Calculations on a neutral S self-interstitial in HfPbTl2S4 [C2/c, No. 15] (32-atom supercell, elemental reference states) with MACE-MPA-0 (machine-learned potential) yield a formation enthalpy of 0.9 eV.
Calculations on a neutral N vacancy (site 2 of 2) in In6N2P3Sb [Pm, No. 6] (24-atom supercell, elemental reference states) with optB88-vdW (remark: doubtful: it includes the strain energy of another functional's geometry) yield a formation enthalpy of 0.7 eV.
With PET-MAD-S 1.6 (machine-learned potential), we obtain for a neutral Ru vacancy (site 2 of 2) in PdRu3Ti8 [P4/mmm, No. 123] (48-atom supercell, elemental reference states) a formation enthalpy of 2.8 eV.
Calculations on a neutral C interstitial in TiIrGe [P-6m2] (36-atom cell, from the pure elements) with PBEsol yield a formation enthalpy of 1.8 eV.
Calculations on a neutral Sb vacancy in ordered GaAs0.6Sb0.4 [I-4m2, No. 119] (30-atom supercell, elemental reference states) with TPSS (remark: doubtful: it includes the strain energy of another functional's geometry) yield a formation enthalpy of 2.3 eV.
With mBEEF, we obtain for a neutral Hg-on-Te antisite (next to 2 Cd and 2 Hg) in Cd4HgS3Te2 [Cm] (30-atom cell, from the pure elements) (remark: doubtful: it includes the strain energy of another functional's geometry) a formation enthalpy of 2.0 eV.
With HSE06, we obtain for a neutral O interstitial in CaH2ZnSiO5 [Cc] (40-atom cell, from the pure elements) a formation enthalpy of 1.6 eV.
With r2SCAN, we obtain for a neutral O interstitial in HfZr6N7 [C2/m] (28-atom cell, from the pure elements) a formation enthalpy of -0.8 eV.